compound & symmetry & case & functional & result \\
\hline
GePb₃C₃Sn & Amm2, No. 38 & - & BEEF-vdW & density of electronic states g(E) within roughly 0.2 eV on either side of the Fermi level 0.215 states/eV per atom \\
HgPbS₂ & P4̄m2, No. 115 & - & WC & computed electronic band gap 0.5 eV \\
HfFeIrTl & F4̄3m, No. 216 & - & TM & density of electronic states g(E) within roughly 0.2 eV on either side of the Fermi level 0.307 states/eV per atom; mean Fermi speed 2.243 10⁵ m/s \\
ScGa₃Al₂ & P3̄m1, No. 164 & at the lattice parameters of YGa₃Al₂ & MS2 & density of electronic states g(E) within roughly 0.2 eV on either side of the Fermi level 0.232 states/eV per atom \\